We ran DFT (r2SCAN) on BaRhIn2 (Cmcm) and found that its second-order elastic constant C11 is 94.4 GPa, its second-order elastic constant C12 is 28.5 GPa, its second-order elastic constant C13 is 67.3 GPa, its second-order elastic constant C22 is 46.3 GPa, its second-order elastic constant C23 is 28.6 GPa and its second-order elastic constant C33 is 88.2 GPa.
When C8H16CoO12 (P-1) is calculated with r2SCAN+U+rVV10, the second-order elastic constant C45 is 0.5 GPa, the second-order elastic constant C46 is 3.3 GPa and the second-order elastic constant C56 is -2.0 GPa.
When Zr2SbS (R3m) is calculated with DFT (r2SCAN), the second-order elastic constant C11 is 183 GPa, the second-order elastic constant C12 is 64.2 GPa, the second-order elastic constant C13 is 95.9 GPa, the second-order elastic constant C33 is 205 GPa, the second-order elastic constant C44 is 84.1 GPa and the second-order elastic constant C14 is -16.3 GPa.
When Ca3SnF2 (Cmcm) is calculated with DFT (r2SCAN), the second-order elastic constant C11 is 74.9 GPa, the second-order elastic constant C12 is 28.5 GPa, the second-order elastic constant C13 is 29.7 GPa, the second-order elastic constant C22 is 64.8 GPa, the second-order elastic constant C23 is 30.1 GPa and the second-order elastic constant C33 is 98.0 GPa.
We ran DFT (r2SCAN) on Sr4AgAu3 (Pmm2) and found that its second-order elastic constant C11 is 54.9 GPa, its second-order elastic constant C12 is 32.3 GPa, its second-order elastic constant C13 is 25.8 GPa, its second-order elastic constant C22 is 62.3 GPa, its second-order elastic constant C23 is 30.0 GPa and its second-order elastic constant C33 is 60.9 GPa.
When Fe(SO4)F (C2/c) is calculated with r2SCAN+U, the second-order elastic constant C44 is 30.2 GPa, the second-order elastic constant C55 is 78.7 GPa, the second-order elastic constant C66 is 46.1 GPa, the second-order elastic constant C15 is -42.9 GPa, the second-order elastic constant C25 is 4.5 GPa and the second-order elastic constant C35 is 11.1 GPa.
When Y4Bi2AsS (P2/m) is calculated with r2SCAN+rVV10, the second-order elastic constant C11 is 128 GPa, the second-order elastic constant C12 is 36.4 GPa, the second-order elastic constant C13 is 52.0 GPa, the second-order elastic constant C22 is 129 GPa, the second-order elastic constant C23 is 52.5 GPa and the second-order elastic constant C33 is 119 GPa.
We ran r2SCAN+rVV10 on BaSrOTe (P4/nmm) and found that its second-order elastic constant C11 is 75.0 GPa, its second-order elastic constant C12 is 63.4 GPa, its second-order elastic constant C13 is 11.9 GPa, its second-order elastic constant C33 is 80.1 GPa, its second-order elastic constant C44 is 12.8 GPa and its second-order elastic constant C66 is 57.2 GPa.
When FeAl2TeO8 (Cmmm) is calculated with r2SCAN+U, the second-order elastic constant C11 is 621 GPa, the second-order elastic constant C12 is 24.9 GPa, the second-order elastic constant C13 is 110 GPa, the second-order elastic constant C22 is 357 GPa, the second-order elastic constant C23 is 155 GPa and the second-order elastic constant C33 is 524 GPa.
When Y2Ni2Pd (Immm) is calculated with DFT (r2SCAN), the second-order elastic constant C44 is 15.4 GPa, the second-order elastic constant C55 is 30.0 GPa and the second-order elastic constant C66 is 46.4 GPa.
We ran DFT (r2SCAN) on CaRhIrAl2 (P4/nmm) and found that its second-order elastic constant C11 is 174 GPa, its second-order elastic constant C12 is 80.2 GPa, its second-order elastic constant C13 is 102 GPa, its second-order elastic constant C33 is 170 GPa, its second-order elastic constant C44 is 33.8 GPa and its second-order elastic constant C66 is 47.4 GPa.
We ran DFT (r2SCAN) on SrAl2As2O7 (R32) and found that its second-order elastic constant C11 is 143 GPa, its second-order elastic constant C12 is 67.8 GPa, its second-order elastic constant C13 is 34.9 GPa, its second-order elastic constant C33 is 106 GPa, its second-order elastic constant C44 is 16.0 GPa and its second-order elastic constant C14 is 4.7 GPa.
We ran r2SCAN+rVV10 on La6P3SeS2 (C2/m) and found that its second-order elastic constant C44 is 79.8 GPa, its second-order elastic constant C55 is 37.7 GPa, its second-order elastic constant C66 is 33.4 GPa, its second-order elastic constant C15 is 22.3 GPa, its second-order elastic constant C25 is -11.3 GPa and its second-order elastic constant C35 is -8.2 GPa.
When Rb2V3O8 (P4bm) is calculated with r2SCAN+U, the second-order elastic constant C11 is 117 GPa, the second-order elastic constant C12 is 57.3 GPa, the second-order elastic constant C13 is 22.0 GPa, the second-order elastic constant C33 is 32.8 GPa, the second-order elastic constant C44 is 13.8 GPa and the second-order elastic constant C66 is 39.2 GPa.
We ran r2SCAN+rVV10 on Y5PtBi2 (Pnma) and found that its second-order elastic constant C11 is 95.5 GPa, its second-order elastic constant C12 is 50.0 GPa, its second-order elastic constant C13 is 31.8 GPa, its second-order elastic constant C22 is 114 GPa, its second-order elastic constant C23 is 53.0 GPa and its second-order elastic constant C33 is 108 GPa.
When SrAlBi (Pnma) is calculated with r2SCAN+rVV10, the second-order elastic constant C11 is 48.3 GPa, the second-order elastic constant C12 is 22.7 GPa, the second-order elastic constant C13 is 28.1 GPa, the second-order elastic constant C22 is 69.8 GPa, the second-order elastic constant C23 is 29.7 GPa and the second-order elastic constant C33 is 60.2 GPa.